Simulation summary

crystal & method & remark & activation barrier from the separately adsorbed reactants [eV] \\
\hline
step in which adsorbed CH₃CHC(O)CCHC and adsorbed O react to give adsorbed CH₂CHC(O)CCHC and adsorbed OH on Mo(110) & optB88-vdW//rev-vdW-DF2 & the same calculation in rev-vdW-DF2 missed its lab check & 1.44 \\
step in which adsorbed RuCl₄ and adsorbed H react to give adsorbed RuCl₃ and adsorbed HCl on Ru(0001) & optB88-vdW//rev-vdW-DF2 & the same calculation in rev-vdW-DF2 missed its lab check; probably too high; only an estimate, as no saddle converged; the top lies below the separated reactants or products & 1.73 \\